First-principles data

* Zr5Sb3As [#193]: DFT-r2SCAN absorption cross section per unit volume of a small sphere in water from 400 to 700 nm 17 μm²/μm³, absorption cross section per unit volume of a small sphere in water from 700 to 1350 nm 4.2 μm²/μm³
* CuPd15Mg4 [#123]: DFT-r2SCAN absorption cross section per unit volume of a small sphere in water from 400 to 700 nm 18 μm²/μm³, absorption cross section per unit volume of a small sphere in water from 700 to 1350 nm 4.6 μm²/μm³
* La5Y3As8 [R-3m]: r²SCAN+rVV10 absorption cross section per unit volume of a small sphere in water from 400 to 700 nm 11 μm²/μm³, absorption cross section per unit volume of a small sphere in water from 700 to 1350 nm 4.4 μm²/μm³
* Pt4Rh2Ta [#12]: DFT-r2SCAN absorption cross section per unit volume of a small sphere in water from 400 to 700 nm 10 μm²/μm³, absorption cross section per unit volume of a small sphere in water from 700 to 1350 nm 2.5 μm²/μm³
* Cu3MgLa2Ge4 [#115]: DFT-r2SCAN absorption cross section per unit volume of a small sphere in water from 400 to 700 nm 14 μm²/μm³, absorption cross section per unit volume of a small sphere in water from 700 to 1350 nm 6.8 μm²/μm³
* Au3Pd2Ba [#191]: DFT-r2SCAN absorption cross section per unit volume of a small sphere in water from 400 to 700 nm 19 μm²/μm³, absorption cross section per unit volume of a small sphere in water from 700 to 1350 nm 6.8 μm²/μm³
* In4Pt [#123]: DFT-r2SCAN absorption cross section per unit volume of a small sphere in water from 400 to 700 nm 15 μm²/μm³, absorption cross section per unit volume of a small sphere in water from 700 to 1350 nm 4.5 μm²/μm³
* Al2RuSc5 [#55]: DFT-r2SCAN absorption cross section per unit volume of a small sphere in water from 400 to 700 nm 16 μm²/μm³, absorption cross section per unit volume of a small sphere in water from 700 to 1350 nm 5.1 μm²/μm³
* La2Pd4Zn5 [Fmmm]: DFT-r2SCAN absorption cross section per unit volume of a small sphere in water from 400 to 700 nm 21 μm²/μm³, absorption cross section per unit volume of a small sphere in water from 700 to 1350 nm 5.1 μm²/μm³
* Ga3ZnSr [#119]: DFT-r2SCAN absorption cross section per unit volume of a small sphere in water from 400 to 700 nm 11 μm²/μm³, absorption cross section per unit volume of a small sphere in water from 700 to 1350 nm 6.4 μm²/μm³
* Sc4Ir2Pt [R-3m]: DFT-r2SCAN absorption cross section per unit volume of a small sphere in water from 400 to 700 nm 18 μm²/μm³, absorption cross section per unit volume of a small sphere in water from 700 to 1350 nm 4.7 μm²/μm³
* Al3PdSr2 [#194]: DFT-r2SCAN absorption cross section per unit volume of a small sphere in water from 400 to 700 nm 18 μm²/μm³, absorption cross section per unit volume of a small sphere in water from 700 to 1350 nm 7.1 μm²/μm³
* Pd4MoNb [#47]: DFT-r2SCAN absorption cross section per unit volume of a small sphere in water from 400 to 700 nm 9.1 μm²/μm³, absorption cross section per unit volume of a small sphere in water from 700 to 1350 nm 3.9 μm²/μm³
* Zr2Ni3Si4 [Cmce]: DFT-r2SCAN absorption cross section per unit volume of a small sphere in water from 400 to 700 nm 13 μm²/μm³, absorption cross section per unit volume of a small sphere in water from 700 to 1350 nm 5.0 μm²/μm³
* Rh4MgSr2As3 [#115]: DFT-r2SCAN absorption cross section per unit volume of a small sphere in water from 400 to 700 nm 22 μm²/μm³, absorption cross section per unit volume of a small sphere in water from 700 to 1350 nm 6.1 μm²/μm³
* LaY2MgCo [P4/mmm]: DFT-r2SCAN absorption cross section per unit volume of a small sphere in water from 400 to 700 nm 23 μm²/μm³, absorption cross section per unit volume of a small sphere in water from 700 to 1350 nm 5.9 μm²/μm³
* Cu4BaGe2 [#65]: DFT-r2SCAN absorption cross section per unit volume of a small sphere in water from 400 to 700 nm 24 μm²/μm³, absorption cross section per unit volume of a small sphere in water from 700 to 1350 nm 9.7 μm²/μm³
* LiTl [Pm-3m]: DFT-r2SCAN absorption cross section per unit volume of a small sphere in water from 400 to 700 nm 6.9 μm²/μm³, absorption cross section per unit volume of a small sphere in water from 700 to 1350 nm 0.75 μm²/μm³
* Rh4Ba3Ge16 [#139]: DFT-r2SCAN absorption cross section per unit volume of a small sphere in water from 400 to 700 nm 13 μm²/μm³, absorption cross section per unit volume of a small sphere in water from 700 to 1350 nm 5.8 μm²/μm³
* La2Ni2Ga [Immm]: DFT-r2SCAN absorption cross section per unit volume of a small sphere in water from 400 to 700 nm 14 μm²/μm³, absorption cross section per unit volume of a small sphere in water from 700 to 1350 nm 4.6 μm²/μm³
* Ti2FeAl2 [I41/amd]: DFT-r2SCAN absorption cross section per unit volume of a small sphere in water from 400 to 700 nm 13 μm²/μm³, absorption cross section per unit volume of a small sphere in water from 700 to 1350 nm 3.3 μm²/μm³
* TaNi3Zn2 [P4/mmm]: DFT-r2SCAN absorption cross section per unit volume of a small sphere in water from 400 to 700 nm 19 μm²/μm³, absorption cross section per unit volume of a small sphere in water from 700 to 1350 nm 4.9 μm²/μm³
* ZnRh5Y6 [#71]: DFT-r2SCAN absorption cross section per unit volume of a small sphere in water from 400 to 700 nm 24 μm²/μm³, absorption cross section per unit volume of a small sphere in water from 700 to 1350 nm 6.1 μm²/μm³
* Zn2CuIr [#59]: DFT-r2SCAN absorption cross section per unit volume of a small sphere in water from 400 to 700 nm 20 μm²/μm³, absorption cross section per unit volume of a small sphere in water from 700 to 1350 nm 4.1 μm²/μm³